{"compound": "ruthenium nickel silicide RuNiSi", "space_group": "No. 189", "method": "PET-OMat-S (machine-learned potential)", "formation energy [eV atom⁻¹]": -0.36}
{"compound": "niobium vanadium oxide NbVO5", "space_group": "No. 31", "method": "PBE", "formation energy [eV atom⁻¹]": -2.48}
{"compound": "Mn-Fe-Ni compound MnFeNi2", "space_group": "No. 123", "method": "PBE", "formation energy [eV atom⁻¹]": 0.00}
{"compound": "cobalt nickel silicide CoNiSi4", "space_group": "No. 59", "method": "LDA", "remark": "doubtful: it includes the strain energy of another functional's geometry", "formation energy [eV atom⁻¹]": -0.54}